First-principles data

[r2SCAN+rVV10] CsLiHg2Cl6 (R-3): basal-plane hole effective mass = 3.4 m0
[r2SCAN+rVV10] Ag2CuPdBr6 (P1): hole mass along an axis tilted 7° from [1−11] = 2.1 m0, hole mass along an axis tilted 18° from [1−1−1] = 5.9 m0, hole effective mass at 27° from the a axis = 10 m0
[r2SCAN] SrLaON (P4/mmm): basal-plane hole effective mass = 0.50 m0, m*h,∥c = 1.8 m0
[r2SCAN] Al2CS (I-42d): basal-plane hole effective mass = 0.76 m0, m*h,∥c = 1.1 m0
[r2SCAN] BaAg2Pa2O7 (Immm): m*h,∥c = 1.7 m0, hole effective mass along the b axis = 3.1 m0, a-axis hole mass mh,a = 6.1 m0
[r2SCAN] RbNa2BO3 (Pmmn): a-axis hole mass mh,a = 1.6 m0, m*h,∥c = 2.6 m0, hole effective mass along the b axis = 14 m0
[r2SCAN] SrTcF6 (R-3m): basal-plane hole effective mass = 12 m0, m*h,∥c = 27 m0
[r2SCAN+U] Ba2NiPoO6 (C2/m): hole effective mass along the b axis = 0.79 m0, hole effective mass mh* at 20° from [001] = 14 m0
[r2SCAN+rVV10] K2PdBrCl3 (Amm2): a-axis hole mass mh,a = 1.5 m0
[r2SCAN+U] NaGeWO5 (C2/c): hole effective mass mh* at 4° from [001] = 1.5 m0, hole effective mass at 4° from the a* axis = 5.8 m0, hole effective mass along the b axis = 13 m0
[r2SCAN+rVV10] Rb6PbCl8 (R-3): basal-plane hole effective mass = 15 m0
[r2SCAN+rVV10] W2MoTe4Se2 (P3m1): basal-plane hole effective mass = 0.56 m0
[r2SCAN+rVV10] C9H13NO6S (P21): hole effective mass along the b axis = 9.6 m0, hole effective mass at 3° from the a axis = 17 m0
[r2SCAN] SrPdPt2O6 (Cmmm): a-axis hole mass mh,a = 1.1 m0, m*h,∥c = 2.4 m0, hole effective mass along the b axis = 5.2 m0
[r2SCAN+rVV10] Tl2RuBrCl5 (Fmm2): hole effective mass along the b axis = 3.5 m0, m*h,∥c = 4.2 m0, a-axis hole mass mh,a = 14 m0
[r2SCAN+U] FePdSbO6 (P-31c): basal-plane hole effective mass = 2.8 m0, m*h,∥c = 2.1 m0
[r2SCAN+rVV10] (NO2)RuF6 (Cmmm): a-axis hole mass mh,a = 23 m0
[r2SCAN] LiAgMgCl4 (Imma): hole effective mass along the b axis = 0.99 m0, m*h,∥c = 3.0 m0, a-axis hole mass mh,a = 9.8 m0
[r2SCAN+rVV10] C15H18N2O (P-1): hole effective mass at 4° from the a* axis = 5.4 m0, hole effective mass at 2° from the b axis = 14 m0
[r2SCAN+rVV10] Se2Br (C2/m): m*h,∥c = 0.25 m0, hole effective mass along the b axis = 1.4 m0, mh* normal to the bc plane = 1.5 m0
[r2SCAN] LaGeF7 (P21/c): hole effective mass along the b axis = 5.5 m0
[r2SCAN+rVV10] K3DyAs2S8 (C2/c): hole effective mass at 10° from the a* axis = 0.93 m0, hole effective mass along the b axis = 1.0 m0, hole effective mass mh* at 10° from [001] = 5.0 m0
[r2SCAN+rVV10] C9H4CoN2O4 (P21/c): hole effective mass along the b axis = 12 m0
[r2SCAN+rVV10] NbOCl3 (P-421m): basal-plane hole effective mass = 8.0 m0, m*h,∥c = 6.5 m0